First-principles data

| compound | space group | functional | remark | top zone-centre optical mode [cm⁻¹] |
|---|---|---|---|---|
| lithium tetrachloroiodate | C2/c | r²SCAN+D4 | without LO-TO splitting | 374 |
| caesium lead iodide | P6$_3$/mmc | r²SCAN+rVV10 | without LO-TO splitting | 125 |
| Na$_3$O$_{12}$PSi$_2$Ti$_2$ | Cc | r2SCAN | without LO-TO splitting | 1143 |
| calcium pyroniobate | Pna2$_1$ | r2SCAN | without LO-TO splitting | 891 |